Calculated properties

## CH$_2$N* → CH$_2$* + N* on Al/Rh-terminated RhAl(110)
optB88-vdW//rev-vdW-DF2 results
remark: not checked against measurements
reaction energy (each species adsorbed separately): 0.97 eV

## the reactant complex of the gas-phase protolysis Al(CH3)2Cl + CH3OH → Al(CH3O)(CH3)2 + HCl, singlet
r2SCAN-D4//ωB97X-D3(BJ) results
remark: not checked against measurements
enthalpy at 298 K relative to the separated reactants: -96.8 kJ/mol

## reaction Pt(MeCp)(CH3)* → Pt(MeCp)* + CH3* on Si-terminated PtSi(011) (axes b < a < c)
harmonic transition-state theory on rev-vdW-DF2 results
remark: this method missed its lab check on barriers
log10 of the forward rate constant in s⁻¹ (200 °C): 11.1
log10 of the forward rate constant in s⁻¹ (300 °C): 11.5
log10 of the forward rate constant in s⁻¹ (400 °C): 11.7
log10 of the backward rate constant in s⁻¹ (300 °C, per site at unit coverages): 0.5

## the gas-phase reaction Fe(iPrCp)2 → Fe(iPrCp) + iPrCp
a collision-limit estimate on ωB97M-V//PBE0-D3(BJ) results
remark: not checked against measurements; unsure, as CCSD(T) disagrees; a ground state's spin is unsure
log10 of an upper bound on the high-pressure rate constant in s⁻¹ (200 °C): -23.6
log10 of an upper bound on the high-pressure rate constant in s⁻¹ (300 °C): -15.3
log10 of an upper bound on the high-pressure rate constant in s⁻¹ (400 °C): -9.5

## the reaction SiCl3* → SiCl2* + Cl* on Si-terminated IrSi(011) (axes b < a < c)
optB88-vdW//rev-vdW-DF2 results
remark: not checked against measurements
reaction energy (each species adsorbed separately): -0.65 eV

## SiN:H (amorphous, H content 20 at.%, model Si$_{44}$N$_{62}$H$_{26}$), reaction Si-H + CH3OH → Si-OCH3 + H2 of one molecule with one Si-H bond, for a single site chosen for its low-energy transition state, bond length 1.48 Å, the Si under attack bound to 1 H and 3 N and the departing H to 1 Si
r2SCAN+rVV10 results
remark: the glass is a bond-switching model
zero-point correction to the energy of the molecule beside the bond before it reacts (relative to the free gas and the empty glass): 0.03 eV
zero-point correction to the transition-state energy (relative to the free gas and the empty glass): -0.08 eV
zero-point correction to the reaction energy (from the free gas and the empty glass, with the by-product removed to the gas): -0.20 eV

## atomic Cl on Rh(111)
RPBE//rev-vdW-DF2 results
remark: the same calculation in rev-vdW-DF2 missed its lab check
adsorption energy (negative if bound): -2.95 eV
formation energy (against HCl(g) and H2(g)): -0.75 eV

## 4H-CSi, Ge$_{\mathrm{C}}$ defect, site 2b, first coordination shell 4 × Si, average site–Si distance 1.88 Å
DD-RSH-CAM results
transition level above valence band (+1/0): 0.57 eV
transition level below conduction band (+1/0): 2.77 eV

## H adatom on free-standing penta-PdS$_2$ monolayer
r2SCAN+rVV10 results
most stable charge with Fermi level in mid gap: 0.00 e

## gaseous Co(HCOO)Cp
r2SCAN-D4//ωB97X-D3(BJ) results
energy of the doublet relative to the quartet: 0.2 kJ/mol

## free pair of neutral phosphorus and tungsten atoms, most stable electronic state found, E = 0 for the dissociated atoms
scalar-relativistic PBE0 results
remark: not checked against measurements; lacks spin-orbit coupling, which matters here
interaction energy (1.5 Å apart): 9.813 eV
interaction energy (1.6 Å apart): 4.153 eV
interaction energy (1.8 Å apart): -1.778 eV
interaction energy (2 Å apart): -3.691 eV

## nitrogen substituting for oxygen in amorphous indium gallium zinc oxide (In:Ga:Zn = 3:1:1), on a threefold-coordinated O site with In neighbors at 2.06, 2.06 and 2.17 Å in the pristine host
HSE results
remark: a learned potential made the glass; not checked against measurements, and a related check on crystals missed; one site in one model
transition level above valence band (+1/-1): 1.70 eV

## gas-phase dissociative ionization e⁻ + InMe2Br → InMeBr⁺ + CH3 + 2 e⁻
CCSD(T)//ωB97X-D3(BJ) results
remark: not checked against measurements
thermochemical threshold energy at 0 K: 9.50 eV

## aqueous Si–N hydrolysis of the Si(NH$_2$)$_3$-NHSiH$_3$ cluster model of SiN_x with water as the attacking species, extra explicit H2O: 3, medium: pure water, mechanism: associative
PBE0-D3(BJ)/SMD//B3LYP-D4 results
remark: this method missed its lab check
Gibbs energy of the reactant complex relative to the separated reactants (25 °C): 4.3 kJ/mol
Gibbs energy of the first transition state relative to the separated reactants (Si-O forms, 25 °C): 71.1 kJ/mol
Gibbs energy of the first intermediate relative to the separated reactants (adduct, 25 °C): -9.2 kJ/mol
Gibbs energy of the second transition state relative to the separated reactants (H transfer, 25 °C): 29.0 kJ/mol
Gibbs energy of the second intermediate relative to the separated reactants (adduct, 25 °C): 24.8 kJ/mol
Gibbs energy of the third intermediate relative to the separated reactants (adduct, 25 °C): 10.1 kJ/mol

## complexation of aqueous Ti(OH)$_4$(H$_2$O)$_2$ by C$_3$H$_6$O$_3$ to form Ti(C$_3$H$_4$O$_3$)(OH)$_2$(H$_2$O)$_2$ plus 2 H$_2$O, ligand, in any protonation state: L-lactate
ωB97M-V/SMD//B3LYP-D4 with 12 explicit outer waters plus a DLPNO-CCSD(T) correction found without them results
remark: not checked against measurements, and ωB97M-V/SMD's mean absolute error on binding constants is 1.8 log units
log10 of the equilibrium constant at 25 °C: 16.0

## amorphous multicomponent oxide with In, Ga and Zn cations in a mole ratio of 2:3:1, O atom (bonded to 2 Ga and 2 Zn; 3.15 Å from the defect) at an O vacancy (charge +2; the missing O was bonded to 1 In and 2 Ga; nearest metals Ga at 2.2 Å, In at 2.3 Å, Ga at 2.4 Å, Ga at 3.4 Å and Zn at 3.5 Å)
r²SCAN results
remark: such values missed their lab check; a learned potential made the glass
quadrupole coupling C_Q of ¹⁷O: 2.36 MHz
field-gradient asymmetry η: 0.77